- ZrSi2 (zirconium disilicide) [No. 63], added P atom, on a Si site, having kicked out the Si atom: r2SCAN meta-GGA (remark: not checked against measurements; a host atom left its site as it relaxed) E_f − E_f,min for P sites, Zr-rich limit bounded by zero native defect formation energy 3.85 eV, E_f − E_f,min for P sites, Si-rich limit bounded by zero native defect formation energy 2.28 eV, defect formation energy relative to the lowest-energy P site, with chemical potentials halfway between their extremes 3.06 eV